crystal, symmetry, system, theory, remark, substitution energy [eV]
Nb5Si3 (pentaniobium trisilicide), P6_3/mcm, "lead-for-silicon substitution (PbSi), 1 out of 12", PBEsol, -, 2.95
CaBi2RuO6, R3, "cadmium-for-bismuth substitution (CdBi) (site 1 of 2), 1 out of 6", r2SCAN, doubtful: the reference from which the result counts may be unsound, -0.62
Ga5Al3AsSb7, Pmm2, "tin-for-aluminum substitution (SnAl) (site 2 of 3), 1 out of 6", LDA, doubtful: it includes the strain energy of another functional's geometry, 0.70
Zr2Ta3Ge4, P2_1/c, "niobium-for-tantalum substitution (NbTa) (14-fold site), 1 out of 12", SOGGA, doubtful: it includes the strain energy of another functional's geometry, -0.24
CoNiCuAl2, P3m1, "gold-for-copper substitution (AuCu), 1 out of 6", r2SCAN, -, -0.32
CaCu8Zn4, C2/m, "indium-for-zinc substitution (InZn), 1 out of 8", MACE-MPA-0 (machine-learned potential), -, 0.56
Sc5As4Se, C2/m, "bismuth-for-arsenic substitution (BiAs) (site 2 of 2), 1 out of 12", r²SCAN+SOC, doubtful: it includes the strain energy of another functional's geometry, 2.11
Ti2Co, Fd-3m, "Zr substituting for Ti (6-fold site), 1 in 16", SevenNet-0 (machine-learned potential), -, 0.50
SnGe2Si4, P1, "thallium-for-tin substitution (TlSn) (next to 1 Ge, 1 Si and 2 Sn), 1 out of 4", LDA, doubtful: it includes the strain energy of another functional's geometry, 0.47
AsS2, P21, "Ir substituting for As (site 3 of 4), 1 in 8", r²SCAN+rVV10, -, 0.66
Sb8Se3, C2/m, "tellurium-for-selenium substitution (TeSe) (3-fold site), 1 out of 9", r²SCAN+rVV10, doubtful: it includes the strain energy of another functional's geometry, 0.21
rock-salt niobium carbide, -, "bromine-for-carbon substitution (BrC), 1 out of 16", PET-MAD-S 1.6 (machine-learned potential), -, 3.14